First-principles data

| crystal | space group | theory | result |
|---|---|---|---|
| IrRu3O8 | Immm, #71 | r²SCAN | unscreened Drude plasma energy 2.55 eV; unscreened plasma energy (minimum over polarisation directions) 2.43 eV; lowest plasmon excitation energy 10.52 eV; Q_LSP (−ε′/ε″) at 633 nm 0.33; solar absorptance of an opaque sample 57 %; daylight transmission at 10 nm thickness 65 % |
| Mo4V | R-3m, #166 | r²SCAN | unscreened Drude plasma energy 7.15 eV; unscreened plasma energy (minimum over polarisation directions) 7.07 eV; lowest plasmon excitation energy 11.12 eV; Q_LSP (−ε′/ε″) at 633 nm 0.02; solar absorptance of an opaque sample 34 %; daylight transmission at 10 nm thickness 14 % |
| AlRh2Sc6 | Immm, #71 | r²SCAN | unscreened Drude plasma energy 1.54 eV; unscreened plasma energy (minimum over polarisation directions) 1.31 eV; lowest plasmon excitation energy 12.58 eV; Q_LSP (−ε′/ε″) at 633 nm 0.17; solar absorptance of an opaque sample 42 %; daylight transmission at 10 nm thickness 27 % |
| GaAl7 | Fm-3m | r²SCAN | unscreened Drude plasma energy 11.24 eV; lowest plasmon excitation energy 15.56 eV; Q_LSP (−ε′/ε″) at 633 nm 1.8; solar absorptance of an opaque sample 9 %; daylight transmission at 10 nm thickness 7 %; average interband ε₂ between 800 and 2500 nm 59 |